Calculated properties

a lone Al adatom on an Zr-doped Al(111) surface (1/4 of top-layer sites substituted) was studied in r2SCAN+rVV10 (remark: the added element's arrangement is assumed), where its closest Al separation at the energetically most favourable adsorption site equals 2.66 Å, its height above the topmost atom of the clean surface at the most stable adsorption site equals 1.87 Å and its unsigned Hirshfeld spin moment of the adatom in its ground-state adsorption site equals 0.00 Bohr magnetons.